crystal; symmetry; case; functional; remark; excess energy over the bulk crystal (0 K) [eV/atom]; excess energy per nominal surface area (0 K) [J/m²]
Pt; Fm-3m; free-standing 0.93 nm diameter [111] nanowire, 31 atoms per repeat; RPBE on rescaled PBEsol geometries; not checked against measurements; 0.714; 1.71